Computed values

compound, system, method, remark, E_a from the adsorbed reactant [eV]
cyclo[C(C(CH₂)(CH₃))CHCHC(CH₂)CHCH](ads) → cyclo[C(C(CH)(CH₃))CHCHC(CH₂)CHCH](ads) + H(ads) on Ru(0001), -, optB88-vdW//rev-vdW-DF2, the same calculation in rev-vdW-DF2 missed its lab check, 0.54
the reaction Mo((CH3)3CN)2(N(CH3)2)2* → Mo((CH3)3CN)(N(CH3)2)2* + (CH3)3CN* on Mo(110) precovered with 4.6 NH per nm², 1.75 nm² cell, RPBE//rev-vdW-DF2, "the reactant is unbound in this method, so this means little", 0.46